Calculated properties

Task: estimate the PET-OMAD-S (machine-learned potential) result for TlAlPAs (P-4m2).
Answer: volume 25 Å³ per atom

Task: estimate the DFT (LDA) result for MgGeTe<sub>2</sub> (P6<sub>3</sub>mc).
Answer: volume 30 Å³ per atom

Q: What does DFT-PBEsol give for MgTaPd<sub>6</sub> (P4/mmm) (remark: without LO-TO splitting)?
A: The highest zone-center phonon frequency is 260 cm⁻¹.

Task: estimate the DFT-PBEsol result for SbAsBi6 (R3m).
Answer: volume 33 Å³ per atom